First-principles data

| Formula | Space group | Case | Method | Remark | Result |
|---|---|---|---|---|---|
| yttrium hafnium nitride (Y4HfN5) | I4/m | - | PET-OMAD-S (machine-learned potential) | - | bulk elastic modulus 200 GPa |
| palladium vanadium telluride (PdV2Te6) | - | Ir(V) defect in a sheet, 1 of 6 replaced | LDA | doubtful: it includes the strain energy of another functional's geometry | ΔE_sub 0.4 eV |